Calculations on Pca2₁ ZrO2 with Ga on 3.12% and Nb on 3.12% of the cation sites (stress-free, one quasi-random Zr30GaNbO64 cell, single domain, axis 1 the long one and 3 along the polarization as counted from fluorite) with LDA (remark: not checked against measurements) yield a piezo coefficient d33 of -3.4 pm/V, a piezo coefficient d31 of -1.8 pm/V, a piezo coefficient d32 of -3.1 pm/V, a piezo coefficient d15 of -2.7 pm/V, a piezo coefficient d24 of 10.3 pm/V and an effective d33,f of a film clamped by its substrate, along c of -5.04 pm/V.